{"compound": "structural model 4 of SiO2 on (001)-oriented Si", "system": "Si atom (bonded to 4 O at 1.59 to 1.81 Å; 2.5 Å from the defect's centre; 3.0 Å into the amorphous SiO2 from the interface) at a Si dangling bond (backed by three O) (charge +1; 3.4 Å into the amorphous SiO2 from the interface) in a stack", "method": "HSE06", "remark": "one small model of the interface", "intrinsic-atomic-orbital (IAO) charge of Si (ground state) [e]": 1.84}